Simulation summary

[HISS] V_O–H complex near the a-SiO2/a-InGaZnO4 interface, distance from interface 2 into the amorphous InGaZnO4: 0.7 Å (remark: one site in one model; shallow levels aren't counted; the passivant doesn't stay bonded at the defect; includes a wider rearrangement of the stack; its depth differs with its charge): stable charge state at the a-InGaZnO4 VBM = 3 e, stable defect charge for the Fermi level at the bottom of the conduction band of amorphous InGaZnO4 = 1 e